Simulation summary

1. Sr2Sn intermetallic, (001)-oriented film, thickness ~10 Å, Ca replacing the outermost Sr atoms: r2SCAN meta-GGA computed band gap 0.49 eV
2. K2HgTe2 (space group C2/m), (010) surface, 10.6 Å film: HSE06 hybrid DFT ionization energy 5.11 eV
3. Mg3La2Zn3 intermetallic (space group R3m), (11-20)-oriented surface, film 5.0 angstroms in thickness: r2SCAN meta-GGA (remark: doubtful) density of states within about 0.2 eV of the Fermi level 0.684 states/eV per atom
4. scandium manganese germanide (ScMnGe) (space group P-62m), (10-10)-oriented surface, film 5.6 angstroms in thickness: HSE06 hybrid DFT computed band gap 0.00 eV
5. C3Ca3Se (space group P-6m2), (11-20)-oriented surface, film 4.0 angstroms in thickness: HSE06 hybrid DFT computed smallest direct gap 1.516 eV
6. hexagonal gadolinium oxide, cerium atom occupying a gadolinium lattice site, 1-in-12 replacement: r2SCAN meta-GGA net spin moment of the cell 78 μB, largest spin moment on one atom 6.753 μB
7. YNi4Zn8 intermetallic (space group C2/m), neutral interstitial carbon, 26-atom supercell: r2SCAN meta-GGA density of states within about 0.4 eV of the Fermi level 0.446 states/eV per atom
8. yttrium copper sulfide (YCuS2) (space group Pnma), (100)-oriented surface, film 13.3 angstroms in thickness: HSE06 hybrid DFT ionization energy 6.24 eV
9. rubidium potassium tin antimonide (RbK2SnSb3) (space group Cm), (010)-oriented surface, film 4.3 angstroms in thickness: HISS+SOC electron affinity 2.72 eV
10. Co4PtNi3 intermetallic (space group R3m), (11-20)-oriented surface, film 6.3 angstroms in thickness: r2SCAN meta-GGA density of states within about 0.2 eV of the Fermi level 0.898 states/eV per atom, spin polarisation near the Fermi level -64.88 %, largest spin moment on one atom 2.130 μB
11. Mo3SnS6Se2 (space group P3m1), Al substituting for Sn, 1 in 4: vdW-DF2 density of states within about 0.4 eV of the Fermi level 0.101 states/eV per atom
12. vanadium molybdenum niobium sulfide (VMoNbS6), free-standing 2D crystal: N12 work function 5.76 eV
13. MgYAl4 intermetallic (space group P-3m1), tin atom occupying a magnesium lattice site, 1-in-6 replacement: DFT (PBEsol) substitution energy 0.25 eV
14. TlFeS2 (space group C2/m), (100) surface, 10.1 Å film: DFT-LDA (remark: not the ground state; doubtful: it includes the strain energy of another functional's geometry) surface energy 0.34 J/m2
15. AsSe3Y4 (space group I4/mmm), sulfur atom occupying a selenium lattice site (site 1 of 2), 1-in-12 replacement: r2SCAN meta-GGA lattice constant a 5.755 Å, lattice constant c 11.55 Å, mean distance from the doped site to its 6 nearest neighbours 2.836 Å, change in volume per atom -0.724 %
16. palladium zinc oxide (Pd3Zn2O8) (space group C2/m), (100)-oriented surface, film 9.4 angstroms in thickness: HSE06 hybrid DFT computed band gap 3.03 eV
17. UFe4Sn2 (space group P42/mnm), (100) surface, 3.5 Å film: DFT (PBEsol) mean distance to the nearest neighbour 2.269 Å, distance between the film's outermost nuclei 3.338 Å, shortest distance between two atoms 2.045 Å
18. Y3CoTe (space group P21/m), (010) surface, 7.8 Å film: DFT (PBEsol) surface energy 1.09 J/m2
19. CNNb2 (space group Cmc21), neutral carbon-on-nitrogen antisite defect, 32-atom supercell: r2SCAN+SOC density of states within about 0.4 eV of the Fermi level 0.541 states/eV per atom
20. zinc nitride (ZnN6) (space group P1), indium atom occupying a zinc lattice site, 1-in-4 replacement: vdW-DF-cx (remark: doubtful: it includes the strain energy of another functional's geometry) substitution energy 1.52 eV
21. Hf2Co2In intermetallic (space group P4/mbm), (100)-oriented surface, film 10.6 angstroms in thickness: DFT (PBEsol) density of states within about 0.2 eV of the Fermi level 0.680 states/eV per atom
22. chalcopyrite copper aluminum diselenide (space group I-42d), thallium atom occupying an aluminum lattice site, 1-in-10 replacement: DFT (PBEsol) computed widest gap near the Fermi level 0.529 eV, computed gap between filled and empty levels 0.529 eV; vs expt.: undoped CuAlSe2 (chalcopyrite, I-42d): band gap 2.67 eV
23. BaSrSn4O6 (space group Amm2): DFT (PBEsol) volume 19.3 Å³/atom
24. Au3Ag4 intermetallic (space group C2/m): r2SCAN+rVV10 volume 17.4 Å³/atom
25. V3Al intermetallic (space group P4/mmm), (110)-oriented surface, film 4.3 angstroms in thickness: DFT-LDA (remark: doubtful: it includes the strain energy of another functional's geometry) surface energy 2.52 J/m2
26. MnPt3Cu (space group Cmcm), (001) surface, 7.7 Å film: r2SCAN+rVV10 (remark: not the ground state) net moment 0.94 μB/atom
27. Ti2Co3NiAl10 intermetallic (space group Amm2): HSE06 hybrid DFT density of states within about 0.4 eV of the Fermi level 0.285 states/eV per atom, energy of mixing from TiNi2Al5 and TiCo2Al5 in the I4/mmm structure 7.384 meV/atom
28. sudovikovite (platinum diselenide): r2SCAN+rVV10+SOC density of states within about 0.4 eV of the Fermi level 0.208 states/eV per atom
29. AsGeSe (space group C2/m), free-standing 2D crystal, 1-layer-thick film: DFT-LDA electron affinity 4.16 eV
30. Sc3Co2Ga intermetallic (space group P4/mmm), neutral scandium-on-gallium antisite defect, 24-atom supercell: HSEsol density of states within about 0.4 eV of the Fermi level 0.368 states/eV per atom, spin polarisation near the Fermi level 40.91 %, largest spin moment on one atom 1.479 μB
31. HfMn4Ga intermetallic (space group F-43m): PBEsol+DMFT (remark: doubtful: the result may owe much to the strain of another method's geometry) largest lasting moment of a d shell in the paramagnet 0.905 μB, largest instantaneous moment of a d shell 2.217 μB
32. 1T-titanium diselenide (space group P-3m1), rhenium atom occupying a titanium lattice site, doped with 11.1% rhenium: rVV10 (remark: doubtful) net spin moment of the cell 0.965 μB, largest spin moment on one atom 0.566 μB